We ran r²SCAN+rVV10 on the reaction N-H* + Ru(dmpd)2 → N-Ru(dmpd)* + Hdmpd (Ru(dmpd)2 = bis(2,4-dimethylpentadienyl)ruthenium) on AlN(0001) with 75% of the surface Al atoms bearing NH$_{2}$ and 25% bearing NH$_{3}$ (in-plane cell area 1.00 nm²) (remark: the polar slab has an unscreened field) and found that its r(Ru–N) for the bond formed, product structure is 1.90 Å.